[r2SCAN] BaY (space group P3̄m1): volume per atom = 43.6 A^3/atom
[MACE-MPA-0 (machine-learned potential)] YZnSn₂ (space group P4/nmm), biaxial ε∥ = +0.5%, (001) plane: lowest Γ-point phonon frequency excluding acoustic modes (imaginary reported as negative) = 47.22 cm-1
[MGGAC] Ga₃AlN₂Sb₂ (space group Cmm2): density of states within about 0.2 eV of the Fermi energy = 0.204 states/eV per atom
[MACE-MPA-0 (machine-learned potential)] BeMgCd₂Te₂Se₂ (space group Cmm2): heat of formation = -0.63 eV per atom